At the HSE06 level, the point defect Pb_Ag in TaAg3SSe3 [R3m] (1 in 12) shows a theoretical largest eigenvalue gap in the neighborhood of the Fermi level of 1.510 eV, a theoretical highest occupied to lowest unoccupied eigenvalue gap of 0.817 eV, a total magnetic moment per cell of 1 Bohr magnetons and a largest local spin magnetic moment μ_spin of 0.238 Bohr magnetons. At the HSE06 level, the point defect Cd_In in InHf3N2 [P63/mmc] (1 in 6) (remark: doubtful: it includes the strain energy of another functional's geometry) shows a substitutional energy of 0.68 eV. According to HSE06, the (100) surface of KAg2PSe4 [I-42m] (6.8 Å film) has a specific surface energy of 0.13 J m⁻². At the PBEsol level, GaNi2Y [P63/mmc] (remark: without LO-TO splitting) shows a highest Γ-point phonon frequency of 256 cm⁻¹. At the r2SCAN+SOC level, the (110) surface of ScZrRuGa [P4mm] (11.5 Å film) shows a theoretical Eg of 0.00 eV. According to PBEsol+DMFT, the point defect Li_Co in L21 AlFeCo2 (25% Li) has a maximum PM-phase persistent d-shell moment of 2.420 Bohr magnetons and a maximum short-time (τ = 0) d-shell moment of 2.661 Bohr magnetons. At the HSE06 level, the (100) facet of silicon (Si) [C2/m] (12.0 Å film, hydrogen-capped) shows a theoretical direct band gap of 1.612 eV and an excess energy per unit surface area vs. the bulk and free H2 molecules of 0.021 J m⁻². In the lab, bulk Si (Fd-3m) shows a smallest direct gap of 3.5 eV (approximate value). At the PBEsol level, the point defect In_Sn in SnGe6Se3Te4 [Cm] (1 in 4) shows a theoretical highest occupied to lowest unoccupied eigenvalue gap of 0.000 eV.